Computed values

Na3Ca2TaO6(102) (space group Fddd) was studied in r²SCAN, where its surface energy equals 1.02 J/m2.
Zr5Ge4(100) (space group P41212) was studied in r²SCAN, where its work function equals 3.96 eV.